First-principles data

At the r2SCAN+rVV10 level, HfO₂:Al (Pca2₁, 6.25% cation-site substitution, 1.56% of O sites vacant for charge balance) (biaxially strained (-3%) (001) film, single Hf₃₀Al₂O₆₃ SQS, coherent polarization reversal by exchange of the polar and nonpolar spacer layers) (remark: not checked against measurements) shows a polarization reversal barrier of 73.7 meV per formula unit, a total energy change on polarization reversal with the dopant configuration frozen of 35.8 meV per formula unit and a half of the polarisation reversal 2P_s along the c-axis of 54.1 μC/cm2. At the ωB97M-V//ωB97X-D3(BJ) level, gaseous PtI3 (name: platinum triiodide) shows a ΔE for anion relaxation from the neutral equilibrium structure of -0.33 eV. According to r2SCAN with half a core hole, an O atom (neighbours Zn at 2.00 Å (which has 4 O), In at 2.03 Å (6 O), In at 2.09 Å (5 O); 3.78 Å from the defect) at an O vacancy (charge 0; the missing O was bonded to 3 In; nearest metals In at 1.9 Å, In at 2.1 Å, In at 2.4 Å, Ga at 3.3 Å and Ga at 3.6 Å) in underdense amorphous InGaZnO₄ of density 4.75 g/cm³ (spectral broadening 1 eV, measured ZnO peak used as the energy calibration standard) (remark: such values missed their lab check; a learned potential made the glass) has an O K-edge XANES onset energy at σ = 0.25 Mb of 530.99 eV, a centroid energy of the O K-edge absorption spectrum between 528 and 548 eV of 538.53 eV, an O K-edge NEXAFS peak position (1st of 3) of 535.4 eV, an O K-edge photoabsorption peak location (no. 2 of 3) of 538.7 eV and an energy position of peak 3 of 3 in the O K-edge absorption spectrum of 546.3 eV. According to r2SCAN + Boltzmann transport with a constant relaxation time, shandite-type Rh₃Tl₂S₂ (r²SCAN geometry) (remark: this method missed its lab check on Hall coefficients for a constant mean free path) has an ordinary low-field Hall coefficient RH for B ∥ a at 295 K (negative for electrons) of 4.95 ×10⁻¹⁰ m³/C, a low-field ordinary Hall coeff. (295 K, B ∥ c, n-type negative) of 10.3 ×10⁻¹⁰ m³/C and a direction-averaged ordinary low-field Hall coefficient RH at 295 K (negative for electrons) of 6.73 ×10⁻¹⁰ m³/C. According to DFT-r2SCAN, bcc Mo Σ17 (1 5̄ 5)/(7̄ 1̄ 1) asymmetric grain boundary (61.9°) with interstitial O (site no. 32 of 60 in order of increasing energy from a machine-learning potential, 0.71 solutes per nm²) has a min. O-Mo interatomic distance, d_min of 2.01 Å, a Bader charge of the O solute of -1.29 e and a Voronoi polyhedron volume of the O impurity of 9.7 Å3. According to DFT-r2SCAN, an O atom (neighbours Zn at 1.92 Å (which has 5 O), In at 2.09 Å (6 O), In at 2.14 Å (5 O), Zn at 2.14 Å (5 O); 2.5 Å from the defect) at interstitial H (charge 0; as H on metal; nearest metals Zn at 1.7 Å, In at 2.2 Å, Zn at 2.3 Å, Zn at 2.7 Å and In at 3.2 Å) in a-InZnO (In:Zn = 1:2) (remark: a learned potential made the glass; the structure isn't a minimum in HSE06; this form is never the stable one in HSE06) has a s-orbital spin population in the atom's PAW sphere of 0.001 electrons and a np↑ − np↓ within the atomic PAW sphere of 0.077 electrons. At the DFT-r2SCAN level, F on O's site next to Zn on Al's site in alpha-Al2O3 (R-3c) (charge 0) (remark: such values missed their lab check, which had only other elements) shows an Al 2p initial-state CLS (binding-energy scale, perfect-crystal reference) of one atom at a distance of 2.2 Å from the defect centre of 0.34 eV, an Al 2p initial-state CLS (binding-energy scale, perfect-crystal reference) of one atom at a distance of 2.3 Å from the defect centre of 0.13 eV and an Al 2p initial-state CLS (binding-energy scale, perfect-crystal reference) of one atom at a distance of 2.8 Å from the defect centre of 0.38 eV. According to DFT-r2SCAN, a Zn atom (bonded to 4 O; 3.24 Å from the defect) at interstitial H (charge -1; as H on metal; nearest metals Zn at 1.6 Å, Zn at 1.7 Å, Zn at 3.2 Å, Zn at 3.2 Å and Zn at 3.2 Å) in a-GaZnO (Ga:Zn = 1:5) (remark: such values missed their lab check; a learned potential made the glass; usually not the lowest form at this charge) has a C_Q(⁶⁷Zn) of -24.5 MHz and an electric field gradient asymmetry parameter of 0.56. At the RPBE//rev-vdW-DF2 level, the reaction Mo((CH3)3CN)* → Mo(CH3C(CH2)(CH3)N)* + H* on Mo/Si-terminated tetragonal MoSi2(110) (remark: this method puts whole depositions too far uphill) shows an energy of reaction with all species adsorbed separately of 0.69 eV. According to rev-vdW-DF2//r2SCAN+rVV10, the reaction [C2H3O2]* + WCl5 → Cl* + [C2H3O2]WCl4 at a full inhibitor layer of acetic acid (bound by AcOH + OH* → C2H3O2* + H2O; 3.4 per nm²) on non-crystalline SiO₂ with 4.1 surface OH groups per square nanometer (1.45 nm² surface unit cell) (remark: not checked against measurements; one patch of a glass that a learned potential made; the slab has a lower form) has a reaction energy before product desorption, relative to the separated reactants of -0.93 eV and a ΔEr for non-interacting reactants going to non-interacting products of -0.18 eV. At the r2SCAN+rVV10 level, a full inhibitor layer of butanethiol (bound by BuSH + OH* → C4H9S* + H2O) on hydroxylated m-ZrO₂(1̄11) slab carrying 4.5 bridging OH per nm² (1.33 nm² supercell, coverage of 3.0 molecules/nm²) (remark: this method missed its lab check on layers' densities and losses) shows a mean per-molecule reaction energy (ΔE) of -0.24 eV and a reaction energy for refilling the vacancy left by the most weakly bound molecule of -0.01 eV. At the binary-encounter-Bethe (BEB) theory on Hartree-Fock orbitals with an ωB97M-V threshold level, gaseous Ti(OiPr)4 (name: tetraisopropoxotitanium (TTIP)) (remark: not checked against measurements; Hartree-Fock's electronic state may differ from DFT's) shows a total electron-impact ionization cross section Q_ion(10 eV) of 0.0877 Å², a total electron-impact ionization cross section Q_ion(12 eV) of 0.424 Å², a total electron-impact ionization cross section Q_ion(15 eV) of 2.80 Å², a total electron-impact ionization cross section Q_ion(20 eV) of 10.9 Å², a total electron-impact ionization cross section Q_ion(30 eV) of 24.0 Å² and a total electron-impact ionization cross section Q_ion(50 eV) of 35.9 Å². At the DD-RSH-CAM level, interstitial C in 2H-molybdenum disulfide (remark: a lower state may be missing; this method missed its lab check) shows a most positive thermodynamically stable charge state of 0.00 e and a minimum stable charge state of -2 e. According to B2GP-PLYP-D3(BJ)//ωB97X-D3(BJ), the gas-phase dissociative electron attachment e⁻ + SiHMe2Cl → SiHMe2⁻ + Cl (remark: not checked against measurements) has a minimum energy thermochemically required for the reaction at 0 K of 4.05 eV. At the ωB97M-V//ωB97X-D3(BJ) level, the gas-phase dissociation SiCl(NMe2)2⁻ → SiCl(NMe2)⁻ + NMe2 (remark: not checked against measurements) shows an energy of dissociation at 0 K of 3.40 eV. According to r2SCAN+rVV10, the reaction Ca* + 2 F* + HCl(g) → Ca vacancy + CaFCl(g) + HF(g) at a top Ca atom (originally bonded to 7 F) on CaF₂(111) facet (surface unit cell of 1.52 nm²) (remark: this method missed its lab check on which materials etch) has an energy of the overall reaction per atom removed of 6.29 eV.